According to DFT (r2SCAN), a (100) slab of In$_2$Pd$_4$Ca (thickness t ≈ 12 Å (ordered-cell indices), Mg substitution at the outermost Ca sites) has a DOS near E$_F$ (about ±0.2 eV) of 0.383 states/eV per atom.
At the DFT (r2SCAN) level, tetragonal TiZr$_2$HfSi$_4$O$_{16}$ in P$\bar{4}$m2 shows a directionally averaged hole effective mass (harmonic mean) of 2.253 m0, a median energy of optical transitions of 9.225 eV and a formation energy referenced to the I$\bar{4}$m2 phases of ZrTiSi$_2$O$_8$ and HfZrSi$_2$O$_8$ of 3.186 meV/atom.
According to DFT (r2SCAN), the (010) surface of Hf2Au8Zn in Immm (9.8 Å film) has a work function of 4.82 eV.
According to CAM-B3LYP, monoclinic Hf$_3$GeO$_8$ in P2/m has a computed maximum bandgap in the neighbourhood of the Fermi energy of 7.518 eV and a computed E$_{gap}$ (HOMO-LUMO) of 7.518 eV.